First-principles data

Q: What does DFT-HSE06 give for K4MnS4 (space group P42/nmc, #137)?
A: The calculated direct gap E_g^dir is 0.76 eV.

Q: What does DFT-HSE06 give for O6SbTaTi (space group P-1, #2)?
A: The calculated direct gap E_g^dir is 3.76 eV, the bandgap calculated with spin–orbit coupling (SOC) is 3.67 eV and the calculated lowest direct bandgap including spin-orbit interaction is 3.75 eV.